Calculated properties

According to the study of doping limits (r2SCAN+rVV10, against HSE06's band edges), monoclinic AgCd2GaSe4 (silver cadmium gallium selenide) (Cm, No. 8) has an n-type pinning energy below the CBM of 0.13 eV, a p-type Fermi-level pinning energy above the valence-band maximum of 0.20 eV and a larger of the n-type and p-type doping limits of 0.20 eV.
According to the study of doping limits (r2SCAN+rVV10, against HSE06's band edges), monoclinic Cu2CdSnTeSe3 (Cm, No. 8) has an n-type pinning energy below the CBM of 0.10 eV and a p-type Fermi-level pinning energy above the valence-band maximum of 0.01 eV.
At the the study of doping limits (r2SCAN+rVV10, against HSE06's band edges) level, Ag2CdGeTe3Se (Cm) shows an n-type pinning energy below the CBM of 0.23 eV and a p-type Fermi-level pinning energy above the valence-band maximum of 0.07 eV.
At the the study of doping limits (r2SCAN+rVV10, against HSE06's band edges) level, tetragonal ZnBeTe2 (zinc beryllium telluride) (P-4m2, No. 115) shows an n-type pinning energy below the CBM of 0.81 eV and a p-type Fermi-level pinning energy above the valence-band maximum of -0.80 eV.
According to the study of doping limits (r2SCAN, against HSE06's band edges), Sc2Ge2O7 (Fd-3m) has an n-type pinning energy below the CBM of 1.685 eV and a p-type Fermi-level pinning energy above the valence-band maximum of 1.53 eV.
At the the study of doping limits (r2SCAN+rVV10, against HSE06's band edges) level, monoclinic LaGaSe2 (lanthanum gallium selenide) (Pm, No. 6) shows an n-type pinning energy below the CBM of 0.11 eV.
At the the study of doping limits (r2SCAN+rVV10, against HSE06's band edges) level, Sr3As4 (Fdd2) shows an n-type pinning energy below the CBM of -0.528 eV and a p-type Fermi-level pinning energy above the valence-band maximum of -0.37 eV.
At the the study of doping limits (r2SCAN+rVV10, against HSE06's band edges) level, KInTe2 (I4/mcm) shows an n-type pinning energy below the CBM of -0.40 eV.
At the the study of doping limits (r2SCAN+rVV10, against HSE06's band edges) level, monoclinic RbAlI3 (rubidium aluminum iodide) (P2_1/c, No. 14) shows an n-type pinning energy below the CBM of 1.59 eV and a p-type Fermi-level pinning energy above the valence-band maximum of 0.49 eV.
At the the study of doping limits (r2SCAN, against HSE06's band edges) level, Sm2Pt2O7 (Fd-3m) shows an n-type pinning energy below the CBM of -0.06 eV and a p-type Fermi-level pinning energy above the valence-band maximum of -0.79 eV.
According to the study of doping limits (r2SCAN, against HSE06's band edges), triclinic YNb2O5N (P1, No. 1) has an n-type pinning energy below the CBM of 0.52 eV and a p-type Fermi-level pinning energy above the valence-band maximum of 3.32 eV.
At the the study of doping limits (r2SCAN, against HSE06's band edges) level, α-Ba2ZrF8 shows an n-type pinning energy below the CBM of 0.58 eV, a p-type Fermi-level pinning energy above the valence-band maximum of 0.86 eV and a larger of the n-type and p-type doping limits of 0.86 eV.
According to the study of doping limits (r2SCAN, against HSE06's band edges), rhombohedral ordered Ga0.5Al0.5As0.5P0.5 (R3m, No. 160) has an n-type pinning energy below the CBM of -0.22 eV, a p-type Fermi-level pinning energy above the valence-band maximum of -0.40 eV and a minimum of the electron and hole doping limits of -0.40 eV.
According to the study of doping limits (r2SCAN, against HSE06's band edges), monoclinic AgInW2O8 (silver indium tungsten oxide) (P2/c, No. 13) has an n-type pinning energy below the CBM of 1.18 eV and a p-type Fermi-level pinning energy above the valence-band maximum of 1.28 eV.
According to the study of doping limits (r2SCAN, against HSE06's band edges), ZnSc2Se4 (Fd-3m) has an n-type pinning energy below the CBM of -0.76 eV and a p-type Fermi-level pinning energy above the valence-band maximum of -0.20 eV.
At the the study of doping limits (r2SCAN, against HSE06's band edges) level, Hf(CN2)2 (Pbcn) shows an n-type pinning energy below the CBM of 0.38 eV and a p-type Fermi-level pinning energy above the valence-band maximum of 0.83 eV.